Computed values

Crystal  Space group  Case  Method  Surface energy per unit area [J/m²]
Sr21La6O26  R3m  (10-11) surface  DFT (r2SCAN)  0.80